ordered W$_{0.25}$Mo$_{0.75}$S$_{1.5}$Se$_{0.5}$ in Pm, +0.5% uniaxial strain along [010]; GFN1-xTB (tight binding) (remark: doubtful: it relaxed to a cell whose proportions differ from the given one's by over 8%); directionally averaged hole effective mass (harmonic mean): 0.960 m0; E$_{strained}$ − E$_{unstrained}$: 0.206 meV/atom; uniaxial tensile stress (negative in compression): 0.737 GPa